Computed values

DFT-HSE06 gives monoclinic CaGa$_2$S$_4$ [P2$_1$/c] a net magnetization of 0.00 μ_B/atom.
r²SCAN+rVV10 gives SrAs2S4 [P1] a shear modulus of 10 GPa and a modulus of elasticity in tension of 26 GPa.
r²SCAN with independent particles and HSE06's gap, where absorption reaches 1 per μm gives monoclinic CuNbO$_3$ [C2/m] (remark: by direct transitions alone, 0.03 eV above the indirect gap) an optical absorption edge taken at α = 1 μm⁻¹ of 2.27 eV.
DFT-r2SCAN gives monoclinic AgInMg$_2$S$_4$ [Cm] an atomic volume of 23.6 Å³/atom.
r²SCAN with the gap of G₀W₀@r²SCAN, with independent particles predicts that hexagonal NaNbO$_2$ [P6$_3$/mmc] (gap: G0W0, wavelength: 365, period: 100, width: 30, height: 150) has a n$_{film}$(365 nm) of 3.21 and an optical constant k of the film at 365 nm of 1.03.
r²SCAN+rVV10 gives orthorhombic CuGePS [Pca2$_1$] a net magnetization of 0.00 μ_B/atom.
HSEsol gives NaSmS2 [R-3m] (remark: 4f levels left out) a theoretical energy gap of 2.98 eV.
r²SCAN+U gives monoclinic NiO$_8$Ta$_2$Zn$_2$ [C2/c] (remark: the magnetic order is undecided) a largest atomic magnetic moment of 1.72 Bohr magnetons, a μ_0M_s of 0.16 T and an energy advantage of parallel spin alignment over the best alternative arrangement of 0.0 meV per magnetic atom.
perturbation theory (r²SCAN) gives monoclinic I$_2$NbSe$_2$ [C2/m] an ε$_∞$ (AMSET input) of 6.9.
r²SCAN+rVV10 gives tetragonal AlGeLiTe$_4$ [I$\bar{4}$] a density ρ of 4.72 g/cm3, an energy relative to competing phases of 17 meV/atom and an E$_{coh}$ of 3.25 eV per atom.
r²SCAN+rVV10 gives In$_2$Rh$_3$S$_2$ shandite a density ρ of 8.12 g/cm3, an energy relative to competing phases of -30 meV/atom, an E$_{coh}$ of 4.73 eV per atom and an electronic DOS g(E$_F$) of 0.45 per eV per atom.
DFT-r2SCAN gives Zr3O [R-3c] an intermediate-to-maximum principal plasma frequency ratio of 0.65, a total solar absorptance of a smooth, flat surface of 45 %, a visible light transmission (VLT) at 200 nm film thickness of 0.00 %, a plasmonic quality factor −ε$_1$/ε$_2$ at 555 nm of 0.00, a reflectance at 555 nm of 53 % and a reflectance difference between polarizations at 555 nm of 9 points.